compound & space group & case & method & remark & result & measured \\
\hline
rock-salt AgCl & Fm-3m & +1.5% uniaxial strain along [110], other dimensions held & PBEsol & - & min. optical phonon freq. at Γ (imag. as negative) 104.7 1/cm; ⟨ε$_{∞}$⟩ 5.417; orientationally averaged refractive index in the long-wavelength limit 2.327 & unstrained AgCl (Fm-3m): refractive index = 2 (rounded); unstrained AgCl (NaCl type, Fm-3m): electronic permittivity = 4 (infrared reflectivity oscillator fit) \\
trigonal CdPbTe$_{2}$ & #156 & - & MACE-MPA-0 (machine-learned potential) & - & min. optical phonon freq. at Γ (imag. as negative) 17.94 1/cm & - \\
trigonal ordered CdS$_{0.5}$Se$_{0.5}$ & #156 & (11$\bar{2}$0) in-plane biaxial strain of -1.5% & MACE-MPA-0 (machine-learned potential) & - & min. optical phonon freq. at Γ (imag. as negative) 35.90 1/cm & - \\
cubic ordered LiMg$_{0.5}$Zn$_{0.5}$H$_{3}$ & #225 & - & PET-OMat-S (machine-learned potential) & - & min. optical phonon freq. at Γ (imag. as negative) -609.4 1/cm & - \\
Li2ClBr & P3m1 & +2% biaxial strain in the (0001) plane, other dimensions held & PBEsol & - & min. optical phonon freq. at Γ (imag. as negative) 60.76 1/cm; ⟨ε$_{∞}$⟩ 2.653 & - \\
tetragonal ordered Ge$_{0.75}$Si$_{0.25}$ & #115 & uniaxial strain ε = +2% along [001] & PET-OMat-S (machine-learned potential) & - & min. optical phonon freq. at Γ (imag. as negative) 89.96 1/cm & - \\
hexagonal Al$_{3}$Mn$_{6}$ZrAs$_{3}$ & #187 & - & PET-OMat-S (machine-learned potential) & - & min. optical phonon freq. at Γ (imag. as negative) 105.2 1/cm & - \\
GaSbSe$_{3}$ & - & nanosheet & PBEsol & - & min. optical phonon freq. at Γ (imag. as negative) 18.29 1/cm & - \\
tetragonal AlGa$_{2}$As$_{2}$Sb & #119 & (001) in-plane biaxial strain of +0.5% & PBE & - & min. optical phonon freq. at Γ (imag. as negative) 58.34 1/cm & - \\
orthorhombic NbMnO$_{4}$ & #65 & - & PBEsol & not the ground state & min. optical phonon freq. at Γ (imag. as negative) 82.62 1/cm & - \\
trigonal PdK$_{2}$C$_{2}$ & #164 & (10$\bar{1}$0) in-plane biaxial strain of -0.75% & PBEsol & - & min. optical phonon freq. at Γ (imag. as negative) 52.47 1/cm; ⟨ε$_{∞}$⟩ 5.868; orientationally averaged refractive index in the long-wavelength limit 2.422 & - \\
monoclinic ordered Mg$_{2}$Sn$_{0.5}$Si$_{0.5}$O$_{4}$ & #12 & - & SevenNet-0 (machine-learned potential) & - & min. optical phonon freq. at Γ (imag. as negative) 141.9 1/cm & - \\
rhombohedral ordered In$_{0.5}$Al$_{0.5}$ScSe$_{3}$ & #146 & - & MACE-MPA-0 (machine-learned potential) & - & min. optical phonon freq. at Γ (imag. as negative) 52.83 1/cm & - \\
trigonal GaBN$_{2}$ & #156 & - & PET-OMat-S (machine-learned potential) & - & min. optical phonon freq. at Γ (imag. as negative) 259.1 1/cm & - \\
Hg5S3SeTe & R3m & - & Stillinger-Weber (force field) & - & min. optical phonon freq. at Γ (imag. as negative) 26.57 1/cm & - \\
cubic ordered W$_{3}$Ga$_{0.5}$Al$_{0.5}$ & #200 & - & PET-OMat-S (machine-learned potential) & - & min. optical phonon freq. at Γ (imag. as negative) 106.1 1/cm & - \\
wurtzite InP & - & (0001) in-plane biaxial strain of +1% & Vashishta (force field) & - & min. optical phonon freq. at Γ (imag. as negative) 79.83 1/cm & - \\
rhombohedral SnCdO$_{3}$ & #155 & - & MACE-MPA-0 (machine-learned potential) & - & min. optical phonon freq. at Γ (imag. as negative) 75.02 1/cm & - \\
Fe2Co3Ni3 & R-3m & - & SevenNet-0 (machine-learned potential) & - & min. optical phonon freq. at Γ (imag. as negative) 96.97 1/cm & - \\
Ti2NbCo2Al3 & Pmm2 & - & PET-OMat-S (machine-learned potential) & - & min. optical phonon freq. at Γ (imag. as negative) 144.9 1/cm & - \\
MoSe$_{2}$ & - & nanosheet, isotropic in-plane strain of +1.5% & PBE & - & min. optical phonon freq. at Γ (imag. as negative) 159.8 1/cm & - \\
corundum-type Rh$_{2}$O$_{3}$ & - & - & PET-OMat-S (machine-learned potential) & - & min. optical phonon freq. at Γ (imag. as negative) 186.6 1/cm & - \\
rhombohedral AuLaO$_{2}$ & #166 & at 10 GPa & r2SCAN & - & min. optical phonon freq. at Γ (imag. as negative) 82.67 1/cm; ⟨ε$_{∞}$⟩ 5.021; orientationally averaged refractive index in the long-wavelength limit 2.241; birefringence (n$_{e}$ − n$_{o}$) -0.074 & - \\
trigonal ordered In$_{0.5}$Al$_{0.5}$Sb & #156 & +2% strain along the [11$\bar{2}$0] axis, no transverse cell relaxation & PET-OMAD-S (machine-learned potential) & - & min. optical phonon freq. at Γ (imag. as negative) 39.17 1/cm & - \\